- PtHfSi (#62), Zr_Hf center, on 1 of 8 sublattice sites: DFT (r2SCAN) unit-cell parameter a 6.579 Å, cell parameter along the b axis 3.884 Å, unit-cell parameter c 7.533 Å, average distance from the impurity site to the 15 nearest atoms 3.043 Å, relative variation of the volume per atom 0.278 %